| formula | symmetry | case | functional | density of states within about 0.2 eV of the Fermi level [states/eV per atom] |
|---|---|---|---|---|
| PbAg$_4$Sb$_2$ | #166 | keeping the NaAg$_4$Sb$_2$ lattice | PBE | 0.229 |